Formula; System; Theory; Remark; Result
hydroxylated monoclinic HfO2(001), with 7.6 bridging OH per nm², after adsorbing 1.9 HCl per nm²; 1.05 nm² cell; r2SCAN+rVV10; from a provisional projection; "ICOHP(Cl-Hf), mean for added Cl bonded to 1 Hf -3.58 eV; ICOBI bond index of the Cl–Hf bonds, averaged over added Cl with Hf coordination number 1 0.56"
gas-phase abstraction Ni(tmeda)Cl2 + CH3 → Ni(CH3N(CH2)CH2CH2N(CH3)CH3)Cl2 + CH4; tmeda: tetramethylethylenediamine; PW6B95-D3(BJ)//ωB97X-D3(BJ); "the same calculation in ωB97M-V missed its lab check on activation energies; spin-contaminated"; activation enthalpy ΔH‡ at 298 K for the doublet pathway from isolated reactants 91.0 kJ mol⁻¹
dissociative electron attachment to gas-phase Rh(NH₂)₃ forming NH₂⁻ and Rh(NH₂)₂; -; B2GP-PLYP-D3(BJ)//ωB97X-D3(BJ); not checked against measurements; 0 K thermochemical threshold energy 2.40 eV
reaction RuO(tmm)* → RuO* + tmm* on Ru(10-11); tmm: trimethylenemethane; harmonic transition-state theory on rev-vdW-DF2; "this method missed its lab check on barriers; DFT didn't follow the whole path"; "log10 of the forward rate constant in s⁻¹ at 200 °C 6.3; log10 of the forward rate constant in s⁻¹ at 300 °C 7.5; log10 of the forward rate constant in s⁻¹ at 400 °C 8.3; log10 of the reverse rate constant in s⁻¹ at 300 °C, per site at unit coverages 8.2"